Calculated properties

When tetragonal Ba2MoO6Zr (No. 123) (bands: r2scan, kelvin: 600) is calculated with r²SCAN+DMFT on the frontier bands at 600 K, paramagnetic, the long-lived local moment along one axis from paramagnetic DMFT on the frontier bands is 1.9 μ_B.